DFT results

Within PBE+D3(BJ), Bi$_{2}$ITe in R$\bar{3}$m is found to have a computed energy gap between occupied and unoccupied states of 0.000 eV. The point defect Si$_{\mathrm{As}}$ in AsAuSr in Cmcm (ε$_{biaxial}$ = +3%, strain plane (10$\bar{1}$0) in the ordered-cell basis, doping level 1/8) was studied in PBE, where its computed energy gap between occupied and unoccupied states equals 0.000 eV.